Simulation summary

Calculations on V in solid solution in NbSi2 (space group P6222) (chemical potentials bounded by the elemental phases or spontaneous vacancy formation, competing compounds not considered) with optB86b-vdW on r2SCAN geometries (remark: the same calculation in r2SCAN missed its lab check; this route is in doubt) yield a Q (V_Nb mechanism, equilibrium, Nb-rich, from the most stable site) of 8.35 eV and a Q (V_Nb mechanism, equilibrium, Si-rich, from the most stable site) of 6.76 eV.